{"compound": "freestanding Ga2O3 membrane with (100) faces and 6 cation layers, taken from the β polymorph (C2/m)", "system": "indexed on a 12.2 × 3.0 × 5.8 Å cell, 2×1 cell, bare, doped with 1 Sn for Ga and 1 N for O per 35 Å² cell, dopants in the outermost cation layer", "method": "one-shot HSE06 on r2SCAN+rVV10 orbitals and geometries", "remark": "not checked against measurements", "solution energy (taking up rutile SnO2 and NH3 and giving off β-Ga2O3 and H2O) [eV per Sn]": 1.793}
{"compound": "unsupported 6-cation-layer ZrO2 (101) slab cleaved from the tetragonal P42/nmc phase", "system": "3.6 × 3.6 × 5.2 Å indexing cell, bare, 1 Zr replaced by Sn per 45 Å² cell, dopants in the top cation layer", "method": "r2SCAN+rVV10", "remark": "not checked against measurements", "solution energy (taking up rutile SnO2 and giving off monoclinic ZrO2) [eV per Sn]": 0.352, "change in vacuum-level offset upon doping (face nearer the dopants minus far face) [eV]": -0.01}